DFT results

crystal, space group, theory, a-axis lattice constant [angstrom], b-axis length [angstrom], c-axis lattice parameter [angstrom], crystal density [g/cc], ⟨dNN⟩ [angstrom], conventional unit cell angle β [deg]
Cd3In2GeO8, Cm, DFT (LDA), 17.99, 3.356, 6.141, 6.923, 2.021, 96.83